Calculated properties

formula; case; method; remark; result
a-HfO₂ slab with 6.7 surface OH per nm²; "reaction [C5H7O2]* + Hf(MeCp)2Me2 → Me* + [C5H7O2]Hf(MeCp)2Me* (Hf(MeCp)2Me2 = dimethylbis(methylcyclopentadienyl)hafnium) at a full inhibitor layer of acetylacetone (enol) (bound by Hacac + OH* → C5H7O2* + H2O; 3.3 per nm²), less one molecule per cell,, supercell area 1.19 nm², p_gas = 10 Pa"; transition-state theory on rev-vdW-DF2//r2SCAN+rVV10; "not checked against measurements; an unconfirmed saddle; one patch of a glass that a learned potential made; the product can fall back, so it assumes a further step that takes 1 s; with estimated vibrations"; "log10 of the net rate per site in s⁻¹, ignoring competing reactions (150 °C) -22.4; log10 of the net rate per site in s⁻¹, ignoring competing reactions (250 °C) -21.0; log10 of the net rate per site in s⁻¹, ignoring competing reactions (350 °C) -20.3"
clean TiN (100) facet; "reaction Mo(CO)6 → Mo(CO)5* + CO* at a full inhibitor layer of butanethiol (bound by BuSH → C4H9S* + ½ H2; 5.6 per nm²), 1.78 nm² surface unit cell"; optB88-vdW//r2SCAN+rVV10; "not checked against measurements; from a constrained structure, not a true saddle; its electronic state is in doubt; the reference layer relaxed to a lower form"; activation barrier (from the adsorbed state) 5.16 eV
a-SiO₂ slab with 4.1 surface OH per nm²; "reaction [C8H18O3P]* + Ru(tmm)(CO)3 → [C8H18O3P]Ru(tmm)(CO)2* + CO (Ru(tmm)(CO)3 = tricarbonyl(trimethylenemethane)ruthenium) at a full inhibitor layer of octylphosphonic acid (bound by OctPO3H2 + OH* → PC8H18O3* + H2O; 4.1 per nm²), supercell area 1.45 nm², p_gas = 10 Pa"; transition-state theory on optB88-vdW//r2SCAN+rVV10; "not checked against measurements; from a constrained structure, not a true saddle; one patch of a glass that a learned potential made; the slab has a lower form; with estimated vibrations"; "Arrhenius activation energy of the reaction from the adsorbed state (250 °C) 4.37 eV; log10 of the rate constant of the reaction from the adsorbed state in s⁻¹ (250 °C) -30.1; log10 of the reaction probability per collision (250 °C) -41.3"